1. V4Mn3CdO12 (C2/m, No. 12): PBE+U largest spin moment on one atom 4.530 μB